GGA-PBEsol predicts that CaY2O4 (space group #63) has a volume of 13.9 Å3/atom.